Computed values

Q: What does RPBE on rescaled r2SCAN geometries give for (100) cleavage with Sb replacing Cu atoms at the fracture plane in cubic Cu (copper) [Fm-3m, cubic] (Sb areal density 3.92 nm⁻², i.e. 1 per 4 in-plane primitive cells, uncharged cell, interlayer spacing 1.79 Å at the cut) (remark: the same calculation in r2SCAN missed its lab check)?
A: The change in the relaxed work of separation per Sb atom (its segregation energy from the crystal to the new surface, negative if it embrittles) is -1.52 eV and the relative change in the relaxed work of separation (from the pure crystal's) is -36.2 %.